Q: What does r²SCAN+rVV10 give for the reaction Ge-Se + NH3 → Ge-NH2 + H-Se of one molecule with one Ge-Se bond in a-GeSe$_{2}$ (state: before adding the molecule, site: one bond picked for low E$_{TS}$, r = 2.37 Å, attacked Ge coordination: 4 Se, leaving Se coordination: 2 Ge at 101° to the bond) (remark: a learned potential made the glass)?
A: The partial charge of the attacked germanium from Bader analysis is 0.97 e and the net atomic charge of the leaving Se from Bader analysis is -0.48 e.

Task: estimate the HSE06 ΔSCF on r²SCAN geometries result for an O atom (neighbours Ga at 1.87 Å (which has 5 O), In at 2.08 Å (4 O), In at 2.21 Å (5 O); 1.61 Å from the defect) at an O vacancy (charge +2; the missing O was bonded to 2 In, 1 Ga and 1 Zn; nearest metals In at 2.1 Å, Ga at 2.4 Å, In at 2.7 Å, Zn at 2.7 Å and In at 3.5 Å) in In-Ga-Zn oxide (amorphous, 2:1:1 metal atomic ratio) (remark: not checked against measurements; a learned potential made the glass; without the cell's charged background, about 0.2 eV higher per unit of positive charge).
Answer: O 1s BE shift vs. mean O BE of the defect-free film 0.65 eV

Q: What does RPBE//rev-vdW-DF2 give for the reaction SiH$_{2}$Cl$_{2}$* → SiH$_{2}$Cl* + Cl* on Si-terminated tetragonal WSi$_{2}$(112) precovered with 4.0 N(CH$_{3}$)$_{2}$ per nm² (A = 1.24 nm²) (remark: the barrier may be too high, as the path starts above the reactants' lowest state; the reactant is unbound in this method, so this means little)?
A: The activation energy (E$_{a}$) relative to the adsorbed reactant state is 2.02 eV.

Task: estimate the HSE06 result for nitrogen on oxygen's site with extra hydrogen near the interface of amorphous SiO$_{2}$ on amorphous InGaZnO$_{4}$, model 2 (in the amorphous InGaZnO$_{4}$, 6.4 Å away from interface 1) (remark: one site in one model; this method missed its lab check).
Answer: 14N isotropic hyperfine interaction at the main spin-bearing atom, charge state +1 28.8 MHz

Q: What does r2SCAN give for a Zn atom (bonded to 4 O; 2.11 Å from the defect) at an O vacancy (charge +2; the missing O was bonded to 2 Ga and 1 Zn; nearest metals Ga at 2.0 Å, Ga at 2.1 Å, Zn at 2.1 Å, Ga at 2.2 Å and Ga at 3.2 Å) in amorphous Ga-Zn-O with Ga:Zn = 1:1 (remark: not checked against measurements; a learned potential made the glass; includes a lasting rearrangement of the glass; without the cell's charged background, about 0.2 eV higher per unit of positive charge; with the core hole its sign may differ)?
A: The initial-state Zn 1s core-level binding energy shift relative to the Zn average in the defect-free film is -0.11 eV and the initial-state Zn 1s core-level binding energy shift relative to the same atom in the defect-free structure is 0.08 eV.

Q: What does RPBE ΔSCF on r²SCAN+rVV10 geometries give for a Cl atom (bonded to Si) of intact adsorbed SiHCl3 on clean Al(111) surface (adsorbate coverage of 0.91 per nm²) (remark: its lab check passed, but had no case like this; partly dissociated, with a bond stretched by over 18%; at best metastable, as a reacted form is lower; a charge-transfer final state, so the main line may lie higher)?
A: The Cl 2p3/2 core-level binding energy (CLBE, Fermi-level reference, aligned to one measured peak) is 199.19 eV.

Q: What does r²SCAN on HSE06 geometries give for La on Hf's site next to La on Zr's site in HfZrO4 [Pc] (polar orthorhombic phase, Hf and Zr in alternate (001) planes, charge -1, spin 1/2, about C1 symmetry, nucleus: Hf with 7 O at 2.11 to 2.15 Å, 2.14 Å from the atom with the most spin) (remark: this charge is never the stable one; the defect's images may have set the spin's place; the isotropic part lacks core polarization)?
A: The isotropic hyperfine coupling constant of ¹⁷⁷Hf is -16.1 MHz and the ¹⁷⁷Hf dipolar HFC A$_{dip}$ (A∥ = A$_{iso}$ + 2A_dip) is -0.45 MHz.

Task: estimate the harmonic transition-state theory on r²SCAN+rVV10//rev-vdW-DF2 result for dissociation of adsorbed Si$_{2}$Cl$_{6}$ into 2 SiCl$_{3}$* on Si-terminated NiSi$_{2}$(111) precovered with 5.2 CH$_{2}$CHCH$_{2}$ nm⁻² (A = 1.15 nm²) (remark: the same calculation in rev-vdW-DF2 missed its lab check on clean surfaces' barriers; the surface itself rearranges; the layer has a lower arrangement that the search missed; the barrier may be too high, as the path starts above the reactants' lowest state; the layer rearranges into a higher form than its reference, and a lower one may exist; the search may have missed a lower arrangement of the layer; the barrier may be too low, as DFT didn't follow the whole path; may be too fast, as any rise to the separated fragments isn't counted).
Answer: log10 k$_{fwd}$ (s⁻¹) at 200 °C -58.6, log10 k$_{fwd}$ (s⁻¹) at 300 °C -46.3 and log10 k$_{fwd}$ (s⁻¹) at 400 °C -37.6

Task: estimate the r2SCAN result for a periodically ordered alloy containing 1 Cr_Ti per 8 Ti lattice sites in TiN [Fm-3m] (neutral Ti7CrN8 cell of symmetry Fm-3m, in tension along [100], other stresses relaxed) (remark: the magnetic moment jumps along the path).
Answer: transverse strain ε$_{⊥}$ orthogonal to [010] and the load under an applied tensile strain of 1% -0.2 %, transverse strain ε$_{⊥}$ orthogonal to [010] and the load under an applied tensile strain of 2.5% -0.4 %, transverse strain ε$_{⊥}$ orthogonal to [010] and the load under an applied tensile strain of 5% -0.8 %, transverse strain ε$_{⊥}$ orthogonal to [010] and the load under an applied tensile strain of 6.2% -1.0 % and transverse strain ε$_{⊥}$ orthogonal to [010] and the load under an applied tensile strain of 7% -1.1 %

Task: estimate the transition-state theory on rev-vdW-DF2//r²SCAN+rVV10 result for the reaction GeH3SiH3(g) → GeH2SiH3* + H* (dissociative adsorption) at the two atoms of one dimer (bare Si and bare Si) on otherwise Cl-covered Si(001)-2×1 (2.36 nm² cell) (remark: r2SCAN+rVV10 missed its lab check on barriers).
Answer: log10 of the barrier-crossing rate in s⁻¹ per vacant site from the gas phase at 400 °C and 1 Torr 4.4, log10 of the barrier-crossing rate in s⁻¹ per vacant site from the gas phase at 600 °C and 1 Torr 3.8, log10 of the barrier-crossing rate in s⁻¹ per vacant site from the gas phase at 800 °C and 1 Torr 3.4, log10 of the barrier-crossing rate in s⁻¹ per vacant site from the gas phase at 1000 °C and 1 Torr 3.2, log_10 k(400 °C) for barrier crossing by the adsorbed reactant (k in s⁻¹) 10.0 and log_10 k(600 °C) for barrier crossing by the adsorbed reactant (k in s⁻¹) 10.5

Task: estimate the PBEsol result for H diffusion along the Σ19 (116)[1-10] symmetric tilt grain boundary in bcc Mo (remark: the same calculation in r2SCAN missed its lab check).
Answer: H_i migration barrier, [1-10] direction 0.16 eV and H_i migration barrier, [33-1] direction 1.17 eV

Q: What does binary-encounter-Bethe (BEB) theory on G0W0 levels//ωB97X-D3(BJ) give for gaseous AlCl2(dmae) (name: dichloro(2-dimethylaminoethoxo)aluminium) (remark: not checked against measurements)?
A: The 100 eV total electron ionisation (EI) cross-section is 23.4 Å², the 200 eV total electron ionisation (EI) cross-section is 18.5 Å², the 500 eV total electron ionisation (EI) cross-section is 10.8 Å² and the 1000 eV total electron ionisation (EI) cross-section is 6.54 Å².